Computed values

- [TiO(C$_4$H$_6$O$_5$)(H$_2$O)$_4$]2+ cation in aqueous media, distorted octahedral, singlet, ligand bound by 1 carboxyl O, protonated at alcohol O and carboxyl O ×2; ligand, in any protonation state: L-malate: ωB97M-V/SMD//B3LYP-D4 with no outer waters intrinsic atomic orbital partial charge on titanium 1.45 e, intrinsic atomic orbital charge on the L-malate ligand 0.28 e, IAO charge per coordinated H2O (avg.) 0.20 e, oxo oxygen partial charge from intrinsic atomic orbital analysis -0.54 e, charge of the most positive hydrogen atom in the intrinsic atomic orbital basis 0.456 e
- [TiO(C$_2$H$_3$NO$_2$)(OH)$_2$]2- in aqueous media, distorted square pyramidal, singlet, ligand bound by 1 O on N and 1 carbonyl O; ligand, in any protonation state: acetohydroxamate: ωB97M-V/SMD//B3LYP-D4 with no outer waters intrinsic atomic orbital partial charge on titanium 1.35 e, intrinsic atomic orbital charge on the acetohydroxamate ligand -1.30 e, oxo oxygen partial charge from intrinsic atomic orbital analysis -0.91 e, average intrinsic atomic orbital (IAO) charge per OH ligand -0.57 e, charge of the most positive hydrogen atom in the intrinsic atomic orbital basis 0.377 e